Relaxed structures from a DFT study of S on P's site at the P core of the 30° Shockley partial in InP (F-43m)

They can include metastable forms and reference structures, such as a clean host or a free molecule. Learned potentials proposed many of the starting structures, and made any amorphous part.

The defect in the dipole's cell (In288P287S, net moment 1 μB), relaxed in r2SCAN:
576
Lattice="22.3452 -20.4671 0.9988 21.172 20.4671 -0.9253 0 0 16.707" pbc="T T T"
P 13.007 9.79 -0.409
In 27.552 7.224 -0.255
P 27.519 9.784 -0.253
In 15.435 10.632 -0.276
In 29.913 10.653 -0.337
P 17.894 6.385 -0.231
P 25.146 6.377 -0.196
In 20.312 7.226 -0.194
P 20.287 9.783 -0.206
In 22.699 10.631 -0.2
P 15.468 13.193 -0.248
P 22.706 13.189 -0.157
In 17.891 14.043 -0.169
In 25.11 14.046 -0.19
In 25.219 3.82 -0.137
P 17.967 16.601 -0.073
P 25.151 16.6 -0.102
In 15.812 0.429 0.02
In 22.941 0.415 0.018
In 20.39 17.47 -0.049
P 13.444 -0.439 0.074
In 27.997 -2.98 0.231
In 13.591 -2.961 0.269
P 32.976 -3.741 0.367
In 11.165 -6.575 0.49
In 32.95 -6.321 0.482
S 11.184 -3.996 0.507
P 8.73 -7.258 0.63
In 6.363 -2.963 0.761
In 35.417 -2.926 0.851
P 6.462 -0.415 0.935
In 4.109 0.455 1.009
P 42.96 -0.44 1.109
In 40.566 0.425 1.173
P 35.619 -0.394 1.283
P 4.414 2.998 1.254
In 6.87 3.811 1.317
P 6.928 6.376 1.423
In 35.926 3.887 1.52
P 35.97 6.44 1.559
In 9.363 7.201 1.609
P 11.882 2.912 1.716
P 33.521 3.129 1.691
In 31.146 7.289 1.704
P 31.13 9.839 1.734
In 11.796 10.673 1.661
P 9.914 -0.634 1.792
In 14.289 3.818 1.836
P 14.242 6.378 1.758
P 28.763 6.389 1.828
In 16.666 7.226 1.847
P 16.654 9.784 1.822
In 26.308 10.623 1.844
P 19.18 2.974 1.947
In 28.826 3.826 1.887
P 21.523 6.375 1.901
In 23.934 7.22 1.893
P 23.902 9.777 1.885
In 19.073 10.632 1.88
P 19.093 13.191 1.922
P 26.299 13.178 1.885
In 21.507 14.046 1.939
P 31.264 -0.453 1.977
P 26.427 2.97 1.955
In 21.594 3.819 1.964
P 21.57 16.604 2.036
In 23.98 17.475 2.009
P 24.176 -0.442 2.103
In 12.191 0.39 2.141
In 19.337 0.425 2.119
In 26.576 0.415 2.067
P 16.932 -0.426 2.164
P 19.531 -17.482 2.301
In 21.939 -16.62 2.255
P 22.009 -14.061 2.337
In 24.425 -13.212 2.343
In 21.999 -6.393 2.334
P 21.926 -3.838 2.254
In 17.084 -2.976 2.282
In 24.342 -2.993 2.264
In 33.508 0.662 2.333
In 17.202 -13.195 2.399
P 24.448 -10.652 2.37
P 17.205 -10.639 2.425
In 19.614 -9.795 2.374
In 26.87 -9.81 2.415
P 19.586 -7.238 2.352
P 26.859 -7.25 2.381
In 14.76 -6.403 2.436
P 14.672 -3.844 2.387
P 29.233 -3.839 2.353
In 31.653 -2.951 2.392
In 29.281 -6.396 2.457
P 31.729 -10.689 2.557
In 12.371 -9.809 2.56
P 12.354 -7.243 2.607
P 34.164 -7.218 2.598
In 9.895 -2.997 2.633
In 7.523 -6.443 2.743
In 36.598 -6.398 2.828
P 7.537 -3.899 2.803
P 36.659 -3.839 2.921
In 39.106 -3.008 3.022
In 7.868 0.398 2.97
P 2.977 -0.434 3.108
P 39.369 -0.459 3.243
In 0.589 0.436 3.165
In 36.979 0.374 3.353
P 8.121 2.934 3.41
P 37.099 2.959 3.572
In 10.577 3.724 3.739
P 10.584 6.31 3.724
In 34.772 7.274 3.662
In 32.379 3.988 3.806
P 32.344 6.518 3.796
In 12.999 7.213 3.828
P 13.007 9.787 3.769
In 29.921 10.647 3.84
P 17.887 6.374 3.947
In 27.554 7.231 3.919
P 27.521 9.788 3.922
In 15.431 10.637 3.9
P 15.456 13.201 3.929
P 15.525 2.97 3.961
P 30.035 2.968 3.962
In 17.951 3.818 4.021
In 25.216 3.82 4.035
P 25.15 6.377 3.978
In 20.306 7.221 3.984
P 20.285 9.779 3.97
In 22.698 10.631 3.977
P 22.71 13.19 4.019
In 17.881 14.043 4.012
In 25.117 14.048 3.989
In 30.123 0.387 4.104
P 22.814 2.968 4.059
P 17.945 16.6 4.117
P 25.175 16.608 4.076
In 20.366 17.467 4.133
P 27.733 -0.452 4.192
P 20.578 -0.438 4.192
In 15.669 0.427 4.228
In 22.973 0.417 4.18
P 23.132 -17.473 4.342
In 25.554 -16.613 4.345
In 20.712 -2.989 4.332
In 18.318 -16.63 4.398
P 25.632 -14.055 4.436
In 20.799 -13.211 4.431
P 23.21 -7.245 4.43
In 18.38 -6.394 4.441
P 18.305 -3.841 4.36
P 25.564 -3.848 4.371
In 27.984 -2.995 4.415
P 13.237 -0.429 4.352
P 18.391 -14.066 4.474
In 28.059 -13.214 4.5
P 20.815 -10.65 4.46
P 28.094 -10.65 4.515
In 16.002 -9.799 4.522
In 23.231 -9.802 4.455
P 15.974 -7.245 4.509
In 25.63 -6.404 4.458
P 32.99 -3.729 4.541
In 13.481 -2.97 4.479
P 13.598 -10.646 4.616
In 30.521 -9.798 4.625
P 30.534 -7.224 4.564
In 11.112 -6.388 4.694
In 32.954 -6.312 4.657
P 11.084 -3.81 4.719
P 8.729 -7.268 4.812
In 6.411 -3 4.941
In 35.457 -2.969 5.021
P 6.66 -0.444 5.082
In 33.593 0.654 5.131
In 4.244 0.435 5.174
P 42.883 -0.441 5.298
In 40.493 0.428 5.376
P 4.435 2.989 5.425
P 35.839 -0.47 5.486
In 6.876 3.824 5.481
P 6.93 6.385 5.593
In 35.952 3.896 5.676
P 35.977 6.446 5.737
In 9.364 7.207 5.781
In 11.795 10.675 5.836
P 11.836 2.888 5.915
P 33.564 3.106 5.862
P 14.229 6.359 5.94
In 31.139 7.291 5.904
P 31.128 9.835 5.918
In 14.27 3.794 6.024
In 28.814 3.828 6.029
P 28.756 6.388 6.001
In 16.656 7.216 6.022
P 16.648 9.777 5.995
In 26.308 10.617 6.021
P 19.192 2.976 6.12
P 26.418 2.968 6.128
In 21.604 3.821 6.139
P 21.527 6.376 6.076
In 23.938 7.219 6.066
P 23.901 9.775 6.061
In 19.07 10.626 6.056
P 19.092 13.184 6.094
P 26.296 13.172 6.067
In 21.505 14.043 6.113
P 31.469 -0.381 6.179
P 21.568 16.601 6.204
In 23.975 17.478 6.176
P 16.98 -0.437 6.268
P 24.15 -0.447 6.291
In 19.372 0.427 6.259
In 26.54 0.414 6.266
In 21.922 -16.616 6.434
P 21.922 -3.84 6.435
In 17.108 -2.987 6.446
In 24.336 -2.997 6.443
P 19.512 -17.48 6.479
P 22.001 -14.057 6.515
In 24.417 -13.2 6.521
P 24.448 -10.642 6.547
P 19.583 -7.238 6.533
In 21.995 -6.395 6.514
P 14.718 -3.862 6.523
P 29.259 -3.815 6.526
In 12.092 0.401 6.534
In 17.208 -13.191 6.574
P 17.204 -10.636 6.606
In 19.614 -9.794 6.553
In 26.872 -9.799 6.595
P 26.867 -7.238 6.558
In 14.763 -6.415 6.601
In 29.292 -6.378 6.632
In 31.682 -2.906 6.567
P 31.73 -10.685 6.732
In 12.377 -9.838 6.709
P 12.37 -7.292 6.709
P 34.162 -7.217 6.774
In 7.522 -6.455 6.92
In 9.921 -3.103 6.93
In 36.595 -6.401 7.017
P 7.526 -3.911 7.018
P 36.647 -3.843 7.129
In 39.085 -2.992 7.211
P 2.978 -0.428 7.226
In 0.59 0.438 7.298
In 7.662 0.445 7.273
P 39.308 -0.44 7.465
In 36.917 0.456 7.607
P 8.086 2.964 7.594
P 9.925 -0.629 7.744
P 37.097 3.013 7.763
In 34.764 7.27 7.842
In 10.56 3.745 7.936
P 10.575 6.324 7.902
P 13.006 9.791 7.945
In 32.364 3.899 7.954
P 32.353 6.453 7.964
In 12.996 7.218 8.005
In 29.908 10.637 8.018
P 15.558 2.977 8.132
P 29.998 2.999 8.128
P 17.896 6.389 8.122
In 27.549 7.215 8.099
P 20.285 9.783 8.147
P 27.513 9.772 8.1
In 15.434 10.632 8.077
P 15.466 13.193 8.105
In 30.177 0.451 8.21
P 22.815 2.967 8.239
In 17.971 3.837 8.19
In 25.22 3.817 8.216
P 25.143 6.373 8.157
In 20.314 7.227 8.159
In 22.697 10.628 8.153
P 22.698 13.185 8.197
In 17.889 14.043 8.185
In 25.103 14.036 8.164
P 27.783 -0.436 8.34
P 17.963 16.6 8.282
P 25.132 16.59 8.254
In 20.385 17.469 8.31
P 20.549 -0.434 8.379
In 15.863 0.444 8.367
In 22.95 0.414 8.369
P 23.132 -17.472 8.51
In 25.555 -16.611 8.51
P 18.304 -3.837 8.546
P 25.574 -3.839 8.546
In 20.71 -2.985 8.514
P 13.526 -0.483 8.45
In 18.328 -16.618 8.585
P 25.63 -14.054 8.605
In 20.801 -13.205 8.612
P 20.819 -10.646 8.638
In 23.233 -9.798 8.634
P 23.215 -7.24 8.607
In 18.37 -6.393 8.621
In 25.635 -6.396 8.634
In 13.553 -3.034 8.631
In 27.995 -2.981 8.584
P 18.392 -14.056 8.655
In 28.06 -13.218 8.675
P 28.092 -10.653 8.692
In 15.99 -9.801 8.701
P 15.963 -7.245 8.691
P 30.53 -7.226 8.742
P 32.976 -3.739 8.721
P 13.581 -10.641 8.801
In 30.519 -9.799 8.801
In 11.177 -6.572 8.84
In 32.95 -6.319 8.835
P 11.233 -4.056 8.851
P 8.739 -7.288 8.983
In 6.348 -3.004 9.115
In 35.416 -2.925 9.204
P 6.39 -0.445 9.273
In 4.056 0.471 9.371
P 42.947 -0.44 9.471
In 40.556 0.426 9.53
P 35.62 -0.393 9.637
P 4.407 3.006 9.608
In 6.861 3.832 9.675
P 6.923 6.39 9.779
In 35.926 3.887 9.877
P 35.968 6.44 9.92
P 9.983 -0.636 9.991
P 33.521 3.129 10.046
In 9.36 7.211 9.965
In 11.796 10.676 10.014
P 11.896 2.927 10.06
P 14.247 6.386 10.111
In 31.145 7.281 10.058
P 31.131 9.828 10.088
In 14.308 3.829 10.188
In 28.826 3.823 10.242
P 28.762 6.384 10.182
In 16.671 7.231 10.201
In 23.938 7.223 10.246
P 16.656 9.789 10.176
P 23.905 9.78 10.238
In 19.076 10.635 10.235
In 26.312 10.626 10.195
P 26.308 13.182 10.236
P 31.264 -0.453 10.331
P 19.19 2.978 10.299
P 26.427 2.968 10.309
In 21.602 3.824 10.317
P 21.527 6.379 10.255
P 19.093 13.193 10.276
In 21.507 14.046 10.295
In 12.261 0.415 10.45
In 26.577 0.414 10.422
P 21.57 16.603 10.393
In 23.981 17.471 10.37
P 16.972 -0.429 10.505
P 24.176 -0.442 10.459
In 19.366 0.43 10.469
In 21.933 -16.617 10.611
P 21.928 -3.837 10.611
In 17.114 -2.98 10.636
In 24.343 -2.993 10.619
P 19.526 -17.481 10.656
P 22.005 -14.059 10.692
In 24.421 -13.209 10.7
P 24.446 -10.649 10.725
In 19.612 -9.794 10.729
P 19.585 -7.238 10.708
P 26.857 -7.247 10.736
In 21.998 -6.392 10.689
P 14.725 -3.858 10.736
P 29.231 -3.838 10.707
In 31.652 -2.95 10.746
In 33.508 0.661 10.688
In 17.201 -13.194 10.754
P 17.203 -10.638 10.781
In 26.868 -9.806 10.772
In 14.761 -6.412 10.79
In 29.279 -6.395 10.811
In 9.968 -3.102 10.831
P 31.728 -10.681 10.91
In 12.378 -9.834 10.917
P 12.369 -7.286 10.953
P 34.164 -7.216 10.951
In 7.533 -6.434 11.076
In 36.598 -6.397 11.182
P 7.567 -3.885 11.151
In 7.832 0.426 11.194
P 36.658 -3.838 11.275
In 39.105 -3.007 11.377
P 2.963 -0.437 11.473
In 0.577 0.437 11.527
P 39.366 -0.458 11.602
In 36.976 0.374 11.71
P 8.144 2.93 11.742
P 37.097 2.96 11.929
In 34.772 7.275 12.025
In 10.603 3.736 12.093
P 10.587 6.319 12.072
P 13.008 9.791 12.122
In 32.379 3.987 12.161
P 32.344 6.518 12.153
In 13.004 7.218 12.182
In 29.923 10.651 12.186
P 15.54 2.979 12.312
P 30.035 2.968 12.318
P 17.894 6.381 12.301
P 25.151 6.379 12.332
In 20.312 7.226 12.338
In 27.555 7.234 12.271
P 20.29 9.784 12.324
P 27.523 9.79 12.275
In 15.433 10.64 12.254
In 22.703 10.635 12.33
P 15.457 13.203 12.283
In 25.126 14.053 12.338
P 22.815 2.97 12.414
In 17.963 3.825 12.372
In 25.218 3.821 12.389
P 22.718 13.195 12.372
In 17.883 14.044 12.367
P 25.201 16.613 12.429
P 27.732 -0.452 12.549
In 22.976 0.419 12.538
In 30.123 0.388 12.459
P 17.947 16.601 12.472
In 20.368 17.467 12.489
P 13.293 -0.437 12.633
P 20.58 -0.435 12.555
In 15.708 0.435 12.554
P 23.13 -17.472 12.696
In 25.553 -16.612 12.705
P 18.314 -3.839 12.727
P 25.563 -3.847 12.728
In 20.719 -2.986 12.694
In 18.316 -16.629 12.755
P 18.39 -14.065 12.829
P 25.63 -14.054 12.791
In 20.798 -13.209 12.787
P 20.814 -10.649 12.816
In 23.23 -9.801 12.811
P 23.209 -7.243 12.786
In 18.381 -6.393 12.798
In 25.63 -6.402 12.814
In 13.495 -2.98 12.79
In 27.984 -2.994 12.77
In 28.058 -13.213 12.862
P 28.093 -10.649 12.871
In 16.003 -9.8 12.88
P 15.976 -7.247 12.869
P 30.534 -7.223 12.919
P 32.989 -3.729 12.895
P 13.599 -10.644 12.986
In 30.521 -9.797 12.981
In 11.119 -6.387 13.004
In 32.954 -6.312 13.011
P 11.094 -3.809 13.021
P 8.735 -7.263 13.152
In 6.441 -2.992 13.284
In 35.456 -2.969 13.376
P 6.72 -0.436 13.375
In 4.285 0.428 13.505
In 33.592 0.654 13.486
P 42.884 -0.442 13.661
In 40.494 0.428 13.734
P 35.837 -0.471 13.842
P 4.449 2.983 13.773
In 6.894 3.804 13.834
P 6.938 6.371 13.942
In 35.952 3.896 14.034
P 35.978 6.447 14.098
In 9.369 7.203 14.137
P 33.564 3.106 14.218
In 11.796 10.675 14.19
P 11.86 2.91 14.25
P 14.238 6.369 14.292
In 31.14 7.3 14.258
P 16.653 9.783 14.349
P 31.128 9.848 14.271
In 14.283 3.804 14.374
In 28.815 3.832 14.384
P 21.528 6.377 14.431
P 28.758 6.394 14.355
In 16.662 7.223 14.376
In 23.939 7.222 14.421
P 23.905 9.778 14.415
In 19.074 10.63 14.41
In 26.312 10.623 14.372
P 19.099 13.189 14.448
P 26.303 13.179 14.419
P 31.469 -0.382 14.534
P 19.19 2.977 14.476
P 26.418 2.971 14.483
In 21.602 3.822 14.494
In 21.512 14.047 14.466
In 23.991 17.481 14.526
P 16.964 -0.431 14.629
In 19.36 0.427 14.618
In 26.539 0.416 14.623
P 21.581 16.605 14.555
P 24.149 -0.445 14.651
In 12.053 0.387 14.73
P 19.514 -17.48 14.833
In 21.924 -16.617 14.79
P 21.923 -3.839 14.797
In 17.098 -2.98 14.799
In 24.337 -2.995 14.801
P 22.003 -14.058 14.869
In 17.209 -13.19 14.93
In 24.418 -13.202 14.878
P 24.449 -10.643 14.901
In 19.615 -9.793 14.91
P 19.584 -7.237 14.891
P 26.868 -7.238 14.913
In 21.997 -6.393 14.87
P 14.694 -3.856 14.872
P 29.259 -3.816 14.88
In 31.682 -2.907 14.922
P 17.206 -10.635 14.964
In 26.873 -9.8 14.951
In 14.769 -6.41 14.956
In 29.292 -6.379 14.987
P 31.731 -10.688 15.086
In 12.372 -9.811 15.068
P 12.357 -7.247 15.062
P 34.162 -7.218 15.128
In 9.906 -3.005 15.151
In 7.527 -6.445 15.253
In 36.596 -6.401 15.371
P 7.555 -3.902 15.38
P 36.647 -3.844 15.482
In 39.086 -2.993 15.565
P 3.015 -0.426 15.567
In 0.618 0.436 15.647
In 7.74 0.412 15.594
P 39.308 -0.441 15.821
P 10.021 -0.616 15.932
P 8.104 2.945 15.944
In 36.917 0.454 15.962
P 37.099 3.01 16.117
In 34.761 7.282 16.196
In 10.571 3.729 16.282
In 32.365 3.904 16.308
P 10.581 6.314 16.254
P 32.353 6.46 16.317
In 12.997 7.216 16.358
P 15.547 2.97 16.489
P 29.999 3.002 16.482
In 17.96 3.831 16.546
In 30.178 0.453 16.564
P 22.813 2.968 16.594
P 20.536 -0.432 16.739
P 27.784 -0.435 16.694
P 23.142 -17.474 16.861
In 18.331 -16.619 16.939
In 25.567 -16.618 16.863
P 18.287 -3.831 16.903
P 25.577 -3.839 16.901
In 20.699 -2.983 16.87
P 18.395 -14.058 17.008
P 25.637 -14.06 16.957
In 20.803 -13.207 16.966
In 28.068 -13.229 17.027
P 28.095 -10.661 17.044
P 20.822 -10.647 16.992
In 23.236 -9.799 16.988
P 15.961 -7.239 17.048
P 23.218 -7.241 16.961
In 18.371 -6.387 16.976
In 25.637 -6.396 16.988
In 15.99 -9.798 17.057
P 30.531 -7.229 17.095
P 13.577 -10.624 17.156
In 30.52 -9.803 17.155
